{"formula": "La₂Ir₄CuGa₃", "sg": "P4̄m2", "case": "V(Ir) (q = 0) (site 2 of 3), 30-atom cell, chemical potentials of the pure elements", "xc": "r²SCAN", "formation energy [eV]": 1.45}
{"formula": "In8P7Sb", "sg": "R3m", "case": "neutral In vacancy (site 7 of 8), 48-atom cell", "xc": "GGA-PBEsol", "calculated gap between filled and empty levels [eV]": 0.000}
{"formula": "Zn₃Se₂Te(010) surface", "sg": "Cc", "case": "18.4 Å thick", "xc": "r²SCAN+D4", "calculated band gap [eV]": 2.05}
{"formula": "YPd₅Sn", "sg": "P4/mmm", "case": "Pd(Sn) (q = 0), 28-atom cell, chemical potentials of the pure elements", "xc": "r²SCAN", "formation energy [eV]": 2.83}